Computed values

| Crystal | Space group | Case | Functional | Remark | Hole mass (harmonic mean over directions) [m_e] |
|---|---|---|---|---|---|
| SnGeSi₄O₁₂ | C2 | -1.6% biaxial strain in the (001) plane | RPBE | doubtful | 3.917 |